At the transition-state theory on r2SCAN+rVV10 level, the reaction Si-N + NH3 → Si-NH2 + H-N of one molecule with one Si-N bond in Si4O5N2 glass (at one 1.81 Å bond picked for a low transition state, with the attacked Si bonded to 2 O and 2 N, and the leaving N to 3 Si at angles of 86° and 150° to the bond) (remark: not checked against measurements; a learned potential made the glass; other bonds change too; no tunnelling or back reaction) shows a log10 of the number of reactions per bond per second at 400 °C when equilibrated with the gas at 1 bar of 2.9 and a log10 of the number of reactions per bond per second at 900 °C when equilibrated with the gas at 1 bar of 3.8.
According to transition-state theory on r2SCAN+rVV10, the reaction Si-O + NH3 → Si-NH2 + H-O of one molecule with one Si-O bond in Al2SiO5 glass (at one 1.6 Å bond picked for a low product, with the attacked Si bonded to 4 O, and the leaving O to 1 Si and 1 Al at an angle of 156° to the bond) (remark: not checked against measurements; a learned potential made the glass; other bonds change too; the search is unsure in glasses with a metal; the highest of 3 saddles; rough, as the saddle's unstable mode wasn't resolved; a higher saddle may lie on the way; no tunnelling or back reaction) has a log10 of the number of reactions per bond per second at 400 °C when equilibrated with the gas at 1 bar of -5.1 and a log10 of the number of reactions per bond per second at 900 °C when equilibrated with the gas at 1 bar of -0.8.
At the transition-state theory on r2SCAN+rVV10 level, the reaction Ta-O + H2O → Ta-OH + H-O of one molecule with one Ta-O bond in amorphous Ta2O5 (at one 1.81 Å bond picked as typical, with the attacked Ta bonded to 5 O, and the leaving O to 2 Ta at an angle of 141° to the bond) (remark: not checked against measurements; a learned potential made the glass; other bonds change too; may be several orders of magnitude too high; the search is unsure in glasses with a metal; the attacked bond doesn't fully break; no tunnelling or back reaction) shows a log10 of the number of reactions per bond per second at 25 °C when equilibrated with the gas at 1 bar of -10.9.
According to transition-state theory on r2SCAN+rVV10, the reaction Si-O + H2O → Si-OH + H-O of one molecule with one Si-O bond in La2Si2O7 glass (at one 1.59 Å bond picked for a low transition state, with the attacked Si bonded to 4 O, and the leaving O to 1 Si and 2 La at angles of 105° and 141° to the bond) (remark: not checked against measurements; a learned potential made the glass; other bonds change too; may be several orders of magnitude too high; the search is unsure in glasses with a metal; rough, as the saddle's unstable mode wasn't resolved; the attacked bond doesn't fully break; a higher saddle may lie on the way; no tunnelling or back reaction) has a log10 of the number of reactions per bond per second at 25 °C when equilibrated with the gas at 1 bar of 0.0.
At the transition-state theory on r2SCAN+rVV10 level, the reaction Hf-O + NH3 → Hf-NH2 + H-O of one molecule with one Hf-O bond in HfSiO4 glass (at one 1.93 Å bond picked for a low transition state, with the attacked Hf bonded to 6 O, and the leaving O to 2 Hf at an angle of 144° to the bond) (remark: not checked against measurements; a learned potential made the glass; other bonds change too; the search is unsure in glasses with a metal; the attacked bond doesn't fully break; no tunnelling or back reaction) shows a log10 of the number of reactions per bond per second at 400 °C when equilibrated with the gas at 1 bar of 6.7 and a log10 of the number of reactions per bond per second at 900 °C when equilibrated with the gas at 1 bar of 5.9.
According to transition-state theory on r2SCAN+rVV10, the reaction Si-H + H2 → Si-H + H2 of one molecule with one Si-H bond in hydrogenated amorphous silicon, with 10% H (modelled as H12Si108) (at one 1.5 Å bond picked as typical, with the attacked Si bonded to H at 1.50, Si at 2.33, Si at 2.35 and Si at 2.48 Å, and the leaving H to 1 Si) (remark: not checked against measurements; a learned potential made the glass; other bonds change too; some cells of the glass have a lower form; may be several orders of magnitude too high; no tunnelling or back reaction) has a log10 of the number of reactions per bond per second at 25 °C when equilibrated with the gas at 1 bar of -33.3.
At the transition-state theory on r2SCAN+rVV10 level, the reaction Ti-O + H2O → Ti-OH + H-O of one molecule with one Ti-O bond in SrTiO3 glass (at one 1.87 Å bond picked as typical, with the attacked Ti bonded to 4 O, and the leaving O to 2 Ti and 2 Sr at angles of 89°, 91° and 136° to the bond) (remark: not checked against measurements; a learned potential made the glass; other bonds change too; the search is unsure in glasses with a metal; rough, as the saddle's unstable mode wasn't resolved; leaves out any barrier to the bond's final parting; a higher saddle may lie on the way; no tunnelling or back reaction) shows a log10 of the number of reactions per bond per second at 400 °C when equilibrated with the gas at 1 bar of 1.4 and a log10 of the number of reactions per bond per second at 900 °C when equilibrated with the gas at 1 bar of 2.7.
According to transition-state theory on r2SCAN+rVV10, the reaction Si-Si + NH3 → Si-NH2 + H-Si of one molecule with one Si-Si bond in amorphous SiOₓ with x = 1.5 (modelled as Si44O66) (at one 2.33 Å bond picked as typical, with the attacked Si bonded to 3 O and 1 Si, and the leaving Si to 1 O and 3 Si at angles of 104°, 108° and 114° to the bond) (remark: not checked against measurements; the glass is a bond-switching model; other bonds change too; may be several orders of magnitude too high; the highest of 2 saddles; no tunnelling or back reaction) has a log10 of the number of reactions per bond per second at 25 °C when equilibrated with the gas at 1 bar of -35.2.
According to transition-state theory on r2SCAN+rVV10, the reaction Si-O + HCl → Si-Cl + H-O of one molecule with one Si-O bond in a-SiO2 with OH:Si = 1:6 (Si36O75H6 cell) (at one 1.64 Å bond picked as typical, with the attacked Si bonded to 4 O, and the leaving O to 2 Si at an angle of 132° to the bond) (remark: not checked against measurements; the glass is a bond-switching model; the highest of 2 saddles; includes a lasting rearrangement of the glass; no tunnelling or back reaction) has a log10 of the number of reactions per bond per second at 400 °C when equilibrated with the gas at 1 bar of -7.1 and a log10 of the number of reactions per bond per second at 900 °C when equilibrated with the gas at 1 bar of -1.7.
At the transition-state theory on r2SCAN+rVV10 level, the reaction B-N + NH3 → B-NH2 + H-N of one molecule with one B-N bond in amorphous Si28B24N54C8H10 cell representing SiBCN with 8 at.% H (at one 1.45 Å bond picked as typical, with the attacked B bonded to 2 N and 1 C, and the leaving N to 1 B and 2 Si at angles of 104° and 116° to the bond) (remark: not checked against measurements; the glass is a bond-switching model; other bonds change too; this glass's gap and easiest reactions may be those of defects; the attacked bond doesn't fully break; no tunnelling or back reaction) shows a log10 of the number of reactions per bond per second at 400 °C when equilibrated with the gas at 1 bar of -12.2 and a log10 of the number of reactions per bond per second at 900 °C when equilibrated with the gas at 1 bar of -4.4.
At the transition-state theory on r2SCAN+rVV10 level, the reaction In-O + H2O → In-OH + H-O of one molecule with one In-O bond in InGaZnO4 glass (at one 2.09 Å bond picked as typical, with the attacked In bonded to 5 O, and the leaving O to 1 Ga, 1 Zn and 1 In at angles of 102° and 137° to the bond) (remark: not checked against measurements; a learned potential made the glass; other bonds change too; may be several orders of magnitude too high; the search is unsure in glasses with a metal; rough, as the saddle's unstable mode wasn't resolved; the attacked bond doesn't fully break; no tunnelling or back reaction) shows a log10 of the number of reactions per bond per second at 25 °C when equilibrated with the gas at 1 bar of -15.3.
At the transition-state theory on r2SCAN+rVV10 level, the reaction Mg-O + HF → Mg-F + H-O of one molecule with one Mg-O bond in MgSiO3 glass (at one 3.05 Å bond picked as typical, with the attacked Mg bonded to 5 O, and the leaving O to 2 Si at angles of 77° and 149° to the bond) (remark: not checked against measurements; a learned potential made the glass; other bonds change too; may be several orders of magnitude too high; the search is unsure in glasses with a metal; the attacked bond doesn't fully break; counted from a lower form of the glass; no tunnelling or back reaction) shows a log10 of the number of reactions per bond per second at 25 °C when equilibrated with the gas at 1 bar of -5.4.
According to transition-state theory on r2SCAN+rVV10, the reaction Si-C + NH3 → Si-NH2 + H-C of one molecule with one Si-C bond in amorphous SiOC (9 at.% C, no H, modeled as Si42C10O64) (at one 1.96 Å bond picked for a low product, with the attacked Si bonded to 3 O and 1 C, and the leaving C to 4 Si at angles of 105°, 106° and 127° to the bond) (remark: not checked against measurements; the glass is a bond-switching model; other bonds change too; may be several orders of magnitude too high; the highest of 3 saddles; a higher saddle may lie on the way; no tunnelling or back reaction) has a log10 of the number of reactions per bond per second at 25 °C when equilibrated with the gas at 1 bar of -23.9.
According to transition-state theory on r2SCAN+rVV10, the reaction Si-O + H2O → Si-OH + H-O of one molecule with one Si-O bond in Y2Si2O7 glass (at one 1.62 Å bond picked for a low transition state, with the attacked Si bonded to 4 O, and the leaving O to 1 Si and 2 Y at angles of 94° and 126° to the bond) (remark: not checked against measurements; a learned potential made the glass; other bonds change too; the search is unsure in glasses with a metal; the attacked bond doesn't fully break; no tunnelling or back reaction) has a log10 of the number of reactions per bond per second at 400 °C when equilibrated with the gas at 1 bar of 2.2 and a log10 of the number of reactions per bond per second at 900 °C when equilibrated with the gas at 1 bar of 3.4.
At the transition-state theory on r2SCAN+rVV10 level, the reaction P=O + H2O → P(OH)-OH of one molecule with one P=O bond in borophosphosilicate glass with three B and two P to 14 Si (modelled as Si28B6P4O75) (at one 1.46 Å bond picked for a low product, with the attacked P bonded to 4 O, and the double bond's O to 1 P) (remark: not checked against measurements; the glass is a bond-switching model; other bonds change too; may be several orders of magnitude too high; no tunnelling or back reaction) shows a log10 of the number of reactions per bond per second at 25 °C when equilibrated with the gas at 1 bar of -26.4.
At the transition-state theory on r2SCAN+rVV10 level, the reaction Al-O + NH3 → Al-NH2 + H-O of one molecule with one Al-O bond in HfAl2O5 glass (at one 1.82 Å bond picked as typical, with the attacked Al bonded to 5 O, and the leaving O to 3 Al at angles of 98° and 132° to the bond) (remark: not checked against measurements; a learned potential made the glass; other bonds change too; may be several orders of magnitude too high; the search is unsure in glasses with a metal; the attacked bond doesn't fully break; no tunnelling or back reaction) shows a log10 of the number of reactions per bond per second at 25 °C when equilibrated with the gas at 1 bar of -44.9.
According to transition-state theory on r2SCAN+rVV10, the reaction Al-O + H2O → Al-OH + H-O of one molecule with one Al-O bond in Al3O3N glass (at one 1.79 Å bond picked as typical, with the attacked Al bonded to 2 O and 2 N, and the leaving O to 3 Al at angles of 89° and 131° to the bond) (remark: not checked against measurements; a learned potential made the glass; other bonds change too; may be several orders of magnitude too high; the search is unsure in glasses with a metal; rough, as the saddle's unstable mode wasn't resolved; the attacked bond doesn't fully break; no tunnelling or back reaction) has a log10 of the number of reactions per bond per second at 25 °C when equilibrated with the gas at 1 bar of -25.9.
According to transition-state theory on r2SCAN+rVV10, the reaction Si-O + H2O → Si-OH + H-O of one molecule with one Si-O bond in CaMgSi2O6 glass (at one 1.62 Å bond picked as typical, with the attacked Si bonded to 4 O, and the leaving O to 1 Si and 2 Ca at angles of 94° and 108° to the bond) (remark: not checked against measurements; a learned potential made the glass; other bonds change too; may be several orders of magnitude too high; the search is unsure in glasses with a metal; the highest of 2 saddles; a higher saddle may lie on the way; no tunnelling or back reaction) has a log10 of the number of reactions per bond per second at 25 °C when equilibrated with the gas at 1 bar of -12.6.
At the transition-state theory on r2SCAN+rVV10 level, the reaction Si-N + H2S → Si-SH + H-N of one molecule with one Si-N bond in hydrogenated amorphous silicon nitride (SiN:H) with 20% H (modelled as Si44N62H26) (at one 1.79 Å bond picked for a low transition state, with the attacked Si bonded to 1 H and 3 N, and the leaving N to 1 H and 2 Si at angles of 119° and 126° to the bond) (remark: not checked against measurements; the glass is a bond-switching model; includes a lasting rearrangement of the glass; no tunnelling or back reaction) shows a log10 of the number of reactions per bond per second at 400 °C when equilibrated with the gas at 1 bar of 1.2 and a log10 of the number of reactions per bond per second at 900 °C when equilibrated with the gas at 1 bar of 2.9.
At the transition-state theory on r2SCAN+rVV10 level, the reaction Si-O + HF → Si-F + H-O of one molecule with one Si-O bond in Zn2SiO4 glass (at one 1.6 Å bond picked for a low transition state, with the attacked Si bonded to 4 O, and the leaving O to 1 Si and 1 Zn at an angle of 109° to the bond) (remark: not checked against measurements; a learned potential made the glass; other bonds change too; may be several orders of magnitude too high; the search is unsure in glasses with a metal; rough, as the saddle's unstable mode wasn't resolved; a higher saddle may lie on the way; no tunnelling or back reaction) shows a log10 of the number of reactions per bond per second at 25 °C when equilibrated with the gas at 1 bar of 1.9.
According to transition-state theory on r2SCAN+rVV10, the reaction Hf-O + H2 → Hf-H + H-O of one molecule with one Hf-O bond in HfO2 glass (at one 2 Å bond picked as typical, with the attacked Hf bonded to 5 O, and the leaving O to 4 Hf at angles of 102°, 108° and 123° to the bond) (remark: not checked against measurements; a learned potential made the glass; other bonds change too; may be several orders of magnitude too high; the search is unsure in glasses with a metal; rough, as the saddle's unstable mode wasn't resolved; the attacked bond doesn't fully break; a higher saddle may lie on the way; no tunnelling or back reaction) has a log10 of the number of reactions per bond per second at 25 °C when equilibrated with the gas at 1 bar of -29.6.
At the transition-state theory on r2SCAN+rVV10 level, the reaction Al-O + NH3 → Al-NH2 + H-O of one molecule with one Al-O bond in Al2O3 glass (at one 1.83 Å bond picked for a low transition state, with the attacked Al bonded to 5 O, and the leaving O to 3 Al at angles of 118° and 148° to the bond) (remark: not checked against measurements; a learned potential made the glass; other bonds change too; may be several orders of magnitude too high; the search is unsure in glasses with a metal; includes a lasting rearrangement of the glass; no tunnelling or back reaction) shows a log10 of the number of reactions per bond per second at 25 °C when equilibrated with the gas at 1 bar of -2.2.
According to transition-state theory on r2SCAN+rVV10, the reaction Si-N + NH3 → Si-NH2 + H-N of one molecule with one Si-N bond in amorphous Si2N2O (at one 1.75 Å bond picked as typical, with the attacked Si bonded to 4 N, and the leaving N to 3 Si at angles of 90° and 151° to the bond) (remark: not checked against measurements; a learned potential made the glass; other bonds change too; may be several orders of magnitude too high; the highest of 2 saddles; leaves out any barrier to the bond's final parting; no tunnelling or back reaction) has a log10 of the number of reactions per bond per second at 25 °C when equilibrated with the gas at 1 bar of -45.7.
At the transition-state theory on r2SCAN+rVV10 level, the reaction Si-O + H2O → Si-OH + H-O of one molecule with one Si-O bond in ZrSiO4 glass (at one 1.62 Å bond picked for a low product, with the attacked Si bonded to 4 O, and the leaving O to 1 Si and 2 Zr at angles of 90° and 171° to the bond) (remark: not checked against measurements; a learned potential made the glass; other bonds change too; may be several orders of magnitude too high; the search is unsure in glasses with a metal; the attacked bond doesn't fully break; a higher saddle may lie on the way; no tunnelling or back reaction) shows a log10 of the number of reactions per bond per second at 25 °C when equilibrated with the gas at 1 bar of -2.2.